DFT results

DFT (r2SCAN) gives Pd3AuAl4 (R3) an average Bader volume per Pd atom of 22.2 Å3, an average Bader volume per Au atom of 24.9 Å3 and an average Bader volume per Al atom of 6.7 Å3.